Simulation summary

monoclinic Ga2Al2PNSb2 (P2, no. 3) was studied in optB86b-vdW (remark: doubtful: the cell and its end members may not have kept one structure), where its excess enthalpy over a mechanical mixture of P2221 GaAlPSb and P2221 GaAlNSb equals 36.50 meV atom⁻¹.